CaClCsS (R3m) was studied in LDA, where its average volume per atom equals 28.4 Å3/atom.